Calculations on TiNbO$_{4}$ in Cmmm, #65 with MACE-MPA-0 (machine-learned potential) yield a formation enthalpy of -2.89 eV per atom.

Calculations on W$_{3}$NbSe$_{5}$Te$_{3}$ in Cm, #8 with rev-vdW-DF2 yield a formation enthalpy of -0.43 eV per atom.

Calculations on Mn$_{15}$V$_{8}$B$_{6}$ in Fm$\bar{3}$m, #225 with GGA-PBE yield a formation enthalpy of -0.24 eV per atom.

With PET-OMat-S (machine-learned potential), we obtain for Zr$_{5}$HfN$_{6}$ in P2/m, #10 a formation enthalpy of -1.82 eV per atom.

Measurements on SnK2Br6 (phase not stated) find a formation enthalpy of -1218 kJ/mol (298 K). Calculations on cubic SnK$_{2}$Br$_{6}$ in Fm$\bar{3}$m, #225 with r²SCAN yield a formation enthalpy of -1.47 eV per atom.

With PBE+SOC, we obtain for ordered Rb$_{0.5}$Na$_{0.5}$H in P4/mmm, #123 a formation enthalpy of -0.18 eV per atom.

Calculations on CSi$_{11}$ in P3m1, #156 with rVV10 (remark: doubtful: it includes the strain energy of another functional's geometry) yield a formation enthalpy of 0.16 eV per atom.

Calculations on MoNbHf$_{2}$C$_{4}$ in R3m, #160 with MS2 (remark: doubtful: it includes the strain energy of another functional's geometry) yield a formation enthalpy of -0.60 eV per atom.

With GGA-PBEsol, we obtain for ordered Cd$_{0.5}$Hg$_{0.5}$S in P$\bar{4}$m2, #115 a formation enthalpy of -0.39 eV per atom.

Calculations on WC$_{2}$ in P6$_{2}$22, #180 with LAK (remark: doubtful: it includes the strain energy of another functional's geometry) yield a formation enthalpy of 1.39 eV per atom.

With PET-OMat-S (machine-learned potential), we obtain for GeSiCSn in P3m1, #156 a formation enthalpy of 0.38 eV per atom.

With r²SCAN, we obtain for NbW$_{3}$S$_{4}$Se$_{4}$ in P3m1, #156 (remark: doubtful: it includes the strain energy of another functional's geometry) a formation enthalpy of -0.81 eV per atom.

With GGA-PBEsol, we obtain for Sc$_{2}$AlLaO$_{6}$ in R32, #155 a formation enthalpy of -3.29 eV per atom.

With LDA, we obtain for ZrSi$_{5}$N$_{8}$ in I$\bar{4}$, #82 a formation enthalpy of -1.29 eV per atom.

With LDA, we obtain for PdLiKBr$_{4}$ in Pmmm, #47 a formation enthalpy of -1.33 eV per atom.

Calculations on TaBiPb$_{2}$O$_{6}$ in P4/mmm, #123 with r²SCAN yield a formation enthalpy of -1.66 eV per atom.

With rev-vdW-DF2, we obtain for Ge2Au2Te5 in P-3m1 a formation enthalpy of -0.05 eV per atom.

With SevenNet-l3i5 (machine-learned potential), we obtain for Ge2SSe in P4/nmm a formation enthalpy of -0.21 eV per atom.

With GGA-PBEsol, we obtain for VNb$_{3}$C$_{4}$ in Pm$\bar{3}$m, #221 (remark: doubtful) a formation enthalpy of -0.56 eV per atom.

Calculations on CrHo$_{4}$As$_{9}$ in C2/m, #12 with GGA-PBE yield a formation enthalpy of -0.83 eV per atom.

Calculations on InSn in C222 with SevenNet-0 (machine-learned potential) yield a formation enthalpy of 0.02 eV per atom.

Calculations on ordered Sn$_{1.25}$Ge$_{0.75}$C in P3m1, #156 with GGA-PBEsol yield a formation enthalpy of 0.59 eV per atom.

Measurements on Ta2O5 (phase not stated) find a formation enthalpy of -489 kcal/mol, or -3.029 eV/atom (298 K). Calculations on Ta2O5 in Pmmn with GGA-PBEsol yield a formation enthalpy of -2.90 eV per atom.

Calculations on RbCs3BrICl2 in P4/mmm with GGA-PBEsol yield a formation enthalpy of -1.87 eV per atom.

With r²SCAN, we obtain for V$_{2}$Na$_{2}$O$_{3}$S$_{3}$ in R3m, #160 a formation enthalpy of -1.53 eV per atom.

Calculations on InAlS3 in C2/m with GGA-PBEsol yield a formation enthalpy of -0.80 eV per atom.

With PBE+U, we obtain for Ir$_{4}$GdC$_{4}$ in P4$_{2}$/n, #86 a formation enthalpy of 0.32 eV per atom.

Calculations on Zn$_{7}$S$_{2}$Se$_{5}$ in R3m, #160 with LDA yield a formation enthalpy of -0.75 eV per atom.

Calculations on TiNb$_{2}$TaC$_{3}$ in R3m, #160 with r2SCAN+SOC (remark: doubtful: it includes the strain energy of another functional's geometry) yield a formation enthalpy of -0.73 eV per atom.

With PBE+D3(BJ), we obtain for V$_{2}$Hf$_{3}$S$_{10}$ in P$\bar{3}$m1, #164 a formation enthalpy of -1.34 eV per atom.

Calculations on PtRuMn$_{6}$C$_{2}$ in P4/mmm, #123 with GGA-PBE (remark: doubtful: it includes the strain energy of another functional's geometry) yield a formation enthalpy of -0.02 eV per atom.

Calculations on Eu$_{2}$SrAs$_{4}$ in Fdd2, #43 with PBE+U yield a formation enthalpy of -0.97 eV per atom.